Simulation summary

[PBEsol] NaCl-type Ga0.75Sc0.25N with In substituting 8.33% of the cations, stress-free, one quasi-random Ga32Sc12In4N48 cell (remark: not checked against measurements): lattice parameter a = 4.332 angstrom